formula & space group & system & method & remark & result \\
\hline
LaNi$_9$Si$_4$ & No. 140 & - & DFT-PBE & - & net magnetic moment μ 0.00 μB/atom \\
AsK$_4$PZn & No. 160 & uniaxial strain ε = -1.5% along [11$\bar{2}$0] & PBE0@PBE & - & computed band-gap energy 2.13 eV \\
S$_8$Sn$_3$Zr & No. 6 & at the lattice parameters of TiSn$_3$S$_8$ & DFT-HSE06 & - & computed direct band gap 1.524 eV \\
ordered Ga$_{0.25}$Al$_{0.75}$N & No. 215 & [001]–[110] shear strain: +3.6% & CHGNet 0.3.0 (machine-learned potential) & - & frequency of the lowest Γ-point optical mode (negative values denote imaginary frequencies) 200.8 cm^-1 \\
InGaPAs & P3m1 & -2.4% biaxial strain in the (0001) plane & HSE03 & - & computed band-gap energy 0.56 eV \\
ordered In$_{0.25}$Al$_{0.75}$P$_{0.5}$As$_{0.5}$ & No. 6 & under biaxial strain of +0.8% in the (001) plane & DFT-PBE & doubtful & mean high-frequency relative permittivity 9.810; n$_{avg}$ (long-wavelength limit, mean over directions) 3.132 \\
Hf$_2$NiSi$_4$Ta & No. 6 & - & DFT-PBE & - & ρ$_{calc}$ 9.419 g/cc; ⟨d$_{NN}$⟩ 2.472 Å; cell length a 5.106 Å; cell parameter along the b axis 3.766 Å; cell length c 6.596 Å; β (conventional cell) 99.78 degrees \\
Mn$_2$O$_6$SnTi & No. 146 & - & rigid-ion Morse (force field) & - & frequency of the lowest Γ-point optical mode (negative values denote imaginary frequencies) 126.6 cm^-1 \\